compound & system & functional & remark & reaction energy per molecule, averaged over the layer [eV] & ΔE$_{rxn}$ for re-adsorbing the most weakly bound molecule [eV] \\
\hline
clean Cu(111) & full inhibitor layer of (dimethylamino)trimethylsilane (bound by SiMe3(NMe2) → SiC5H14N* + ½ H2), 1.48 nm² periodic slab, molecular surface concentration 2.7 nm⁻² & r2SCAN+rVV10 & this method missed its lab check on layers' densities and losses; the full layer is unfavourable at 200 °C and 100 Pa; the full layer's count is a toss-up; this layer may not form & 0.07 & 0.25 \\